crystal  space group  method  excess of the least direct gap over the band gap by HSE06 with spin-orbit coupling [eV]  narrowing of HSE06's band gap by spin-orbit coupling [eV]
silver zinc indium sulfide AgZn₂InS₄  I4̄, no. 82  HSE06 with spin-orbit coupling  0.00  0.01
Bi₃O₂S₃  I4/mmm, no. 139  HSE06 with spin-orbit coupling  0.00  0.46
alpha-magnesium antimonide  -  HSE06 with spin-orbit coupling  1.20  0.13
GaSiO₃  P3̄1m, no. 162  HSE06 with spin-orbit coupling  0.00  0.00
potassium bismuth copper sulfide KBiCu₂S₃  P1̄, no. 2  HSE06 with spin-orbit coupling  0.00  0.17
strontium silver zirconium sulfide Sr₂Ag₂ZrS₅  C2/m, no. 12  HSE06 with spin-orbit coupling  0.31  0.01
strontium zinc antimonide SrZn₂Sb₂  P3̄m1, no. 164  HSE06 with spin-orbit coupling  0.01  0.26
thallium lead zirconium selenide Tl₂PbZrSe₄  C2/c, no. 15  HSE06 with spin-orbit coupling  0.80  0.27
Ca₃GeO  Pnma, no. 62  HSE06 with spin-orbit coupling  0.00  0.05
stannite-type CZTS  -  HSE06 with spin-orbit coupling  0.00  0.01
2H-LiNbS2  P63/mmc  HSE06 with spin-orbit coupling  0.78  0.00